DFT results

[DFT-PBEsol] interstitial C at the asymmetric 40.5° grain boundary (5 -14 3)/(-5 -13 6) (Σ23) in bcc Mo, site ranked 52 of 82 from the most stable by a learned potential, 0.66 solute atoms per nm² (remark: not checked against measurements): segregation energy from its most stable site in bulk Mo (negative if bound) = -0.94 eV